crystal  symmetry  system  functional  work function [eV]
Cu3Au-type Pd$_{3}$Pb  -  (111) face  r²SCAN  4.5
La$_{2}$Rh intermetallic  I4/mcm  (211) face  GGA-PBE  2.7
hexagonal tantalum heminitride  P$\bar{3}$1m  (10$\bar{1}$0) face  r²SCAN  3.4
LaP2  P21/c  (010) surface  r2SCAN+rVV10  3.5
Er3Pt2  R-3  (10-11) surface  r²SCAN  3.2
palladium phosphide (Pd$_{8}$P)  Cmmm  (010) face  r²SCAN  5.3
TaNbMo intermetallic  Fmm2  (010) face  r²SCAN  4.7
BaGa$_{4}$ intermetallic  I4/mmm  (103) face  GGA-PBE  3.6
CsAuGa$_{2}$Al$_{4}$ intermetallic  P4/mmm  (001) face  r2SCAN+rVV10  1.8
B19 WIr  Pmma  (100) surface  r²SCAN  5.0
WSiAs  C2/m  (20$\bar{1}$) face  r2SCAN+rVV10  5.0
zirconium tin boride (Zr$_{3}$SnB)  Pm$\bar{3}$m  (110) face  r2SCAN+rVV10  2.7
BaPd intermetallic  Cmcm  (010) face  GGA-PBE  2.1
NaHf$_{4}$Rh$_{3}$Au$_{2}$ intermetallic  P4/mmm  (001) face  r²SCAN  1.4
antiperovskite La$_{3}$InN  Pm$\bar{3}$m  (211) face  r2SCAN+rVV10  2.6